DFT results

La<sub>2</sub>Pd<sub>12</sub>Sb<sub>7</sub> (P-3), 121Sb Mössbauer spectrum; r2SCAN; site-averaged isomer shift δ<sub>IS</sub> (rel. to InSb) 1.51 mm/s
Sc6Sb3AsSe2 (C2/m), 121Sb Mössbauer spectrum; r2SCAN; site-averaged isomer shift δ<sub>IS</sub> (rel. to InSb) 1.43 mm/s
AgIr<sub>3</sub>La<sub>2</sub>Sb<sub>4</sub> (P-4m2), 121Sb Mössbauer spectrum; r2SCAN; site-averaged isomer shift δ<sub>IS</sub> (rel. to InSb) 2.03 mm/s
GaSb4Te7 (P-3m1), 121Sb Mössbauer spectrum; r2SCAN+rVV10; site-averaged isomer shift δ<sub>IS</sub> (rel. to InSb) -5.88 mm/s
La<sub>2</sub>Pd<sub>4</sub>RhSb<sub>3</sub> (P-4m2), 121Sb Mössbauer spectrum; r2SCAN; site-averaged isomer shift δ<sub>IS</sub> (rel. to InSb) 1.63 mm/s
Pd<sub>2</sub>Pt<sub>4</sub>Sb (P1), 121Sb Mössbauer spectrum; r2SCAN; site-averaged isomer shift δ<sub>IS</sub> (rel. to InSb) 1.76 mm/s
Ca2Pd4AuSb3 (P-4m2), 121Sb Mössbauer spectrum; r2SCAN; site-averaged isomer shift δ<sub>IS</sub> (rel. to InSb) 1.24 mm/s
BiSb<sub>2</sub>SeY<sub>4</sub> (P2/m), 121Sb Mössbauer spectrum; r2SCAN+rVV10; site-averaged isomer shift δ<sub>IS</sub> (rel. to InSb) 1.63 mm/s
HfZr2Ni4Sb4 (I-42m), 121Sb Mössbauer spectrum; r2SCAN; site-averaged isomer shift δ<sub>IS</sub> (rel. to InSb) 2.21 mm/s
PdSb<sub>2</sub>Sr<sub>2</sub> (C2/m), 121Sb Mössbauer spectrum; r2SCAN+rVV10; site-averaged isomer shift δ<sub>IS</sub> (rel. to InSb) 0.93 mm/s
NiSb<sub>2</sub>Tb (P4/nmm), 121Sb Mössbauer spectrum; r2SCAN; site-averaged isomer shift δ<sub>IS</sub> (rel. to InSb) 0.20 mm/s
MnS<sub>6</sub>Sb<sub>4</sub>Se (C2/m), 121Sb Mössbauer spectrum; r2SCAN+rVV10; site-averaged isomer shift δ<sub>IS</sub> (rel. to InSb) -6.86 mm/s
Ba<sub>4</sub>ORbSb<sub>3</sub> (I4/mcm), 121Sb Mössbauer spectrum; r2SCAN+rVV10; site-averaged isomer shift δ<sub>IS</sub> (rel. to InSb) 0.80 mm/s
Sb<sub>4</sub>ScY<sub>3</sub> (P2/c), 121Sb Mössbauer spectrum; r2SCAN+rVV10; site-averaged isomer shift δ<sub>IS</sub> (rel. to InSb) 1.41 mm/s
Rh<sub>6</sub>Sb<sub>4</sub>Sr (P-6m2), 121Sb Mössbauer spectrum; r2SCAN; site-averaged isomer shift δ<sub>IS</sub> (rel. to InSb) 1.93 mm/s
Sb<sub>2</sub>SrZn<sub>2</sub> (Pnma), 121Sb Mössbauer spectrum; r2SCAN+rVV10; site-averaged isomer shift δ<sub>IS</sub> (rel. to InSb) 1.06 mm/s
Rb<sub>2</sub>SSb<sub>2</sub>Te<sub>3</sub> (P1), 121Sb Mössbauer spectrum; r2SCAN+rVV10; site-averaged isomer shift δ<sub>IS</sub> (rel. to InSb) -4.18 mm/s
Ba<sub>2</sub>PdSb<sub>2</sub> (C2/m), 121Sb Mössbauer spectrum; r2SCAN+rVV10; site-averaged isomer shift δ<sub>IS</sub> (rel. to InSb) 0.76 mm/s
FePrSb<sub>3</sub> (Pbcm), 121Sb Mössbauer spectrum; r2SCAN; site-averaged isomer shift δ<sub>IS</sub> (rel. to InSb) -0.44 mm/s
FeO<sub>24</sub>P<sub>6</sub>Sb<sub>3</sub> (R3), 121Sb Mössbauer spectrum; r2SCAN; site-averaged isomer shift δ<sub>IS</sub> (rel. to InSb) 9.80 mm/s
Au<sub>2</sub>NaRb<sub>3</sub>Sb<sub>2</sub> (Pm), 121Sb Mössbauer spectrum; r2SCAN+rVV10; site-averaged isomer shift δ<sub>IS</sub> (rel. to InSb) 0.89 mm/s
AuLaSb<sub>2</sub> (I4/mmm), 121Sb Mössbauer spectrum; r2SCAN+rVV10; site-averaged isomer shift δ<sub>IS</sub> (rel. to InSb) -0.37 mm/s
LaPt<sub>2</sub>Sb<sub>2</sub> (P4/nmm), 121Sb Mössbauer spectrum; r2SCAN; site-averaged isomer shift δ<sub>IS</sub> (rel. to InSb) 0.88 mm/s
Ca2Pt4SnSb3 (P-4m2), 121Sb Mössbauer spectrum; r2SCAN; site-averaged isomer shift δ<sub>IS</sub> (rel. to InSb) 1.39 mm/s
Hf<sub>2</sub>Pd<sub>4</sub>Sb<sub>4</sub>Ti (I-42m), 121Sb Mössbauer spectrum; r2SCAN; site-averaged isomer shift δ<sub>IS</sub> (rel. to InSb) 1.79 mm/s
La<sub>2</sub>MnRh<sub>4</sub>Sb<sub>3</sub> (P-4m2), 121Sb Mössbauer spectrum; r2SCAN; site-averaged isomer shift δ<sub>IS</sub> (rel. to InSb) 2.24 mm/s
Ni<sub>3</sub>Sb<sub>5</sub>Te (P2/m), 121Sb Mössbauer spectrum; r2SCAN; site-averaged isomer shift δ<sub>IS</sub> (rel. to InSb) -1.16 mm/s
MnSb<sub>2</sub>Te<sub>4</sub> (C2/m), 121Sb Mössbauer spectrum; r2SCAN+rVV10; site-averaged isomer shift δ<sub>IS</sub> (rel. to InSb) -5.71 mm/s
BiPd<sub>4</sub>Sb<sub>3</sub>Sr<sub>2</sub> (P-4m2), 121Sb Mössbauer spectrum; r2SCAN; site-averaged isomer shift δ<sub>IS</sub> (rel. to InSb) 0.79 mm/s
AuSb (Cm), 121Sb Mössbauer spectrum; r2SCAN; site-averaged isomer shift δ<sub>IS</sub> (rel. to InSb) -2.09 mm/s
GaSn4Sb5 (R3m), 121Sb Mössbauer spectrum; r2SCAN+rVV10; site-averaged isomer shift δ<sub>IS</sub> (rel. to InSb) -0.70 mm/s
C<sub>3</sub>Nb<sub>4</sub>Sb<sub>3</sub>Ti<sub>2</sub> (C2/c), 121Sb Mössbauer spectrum; r2SCAN; site-averaged isomer shift δ<sub>IS</sub> (rel. to InSb) 0.48 mm/s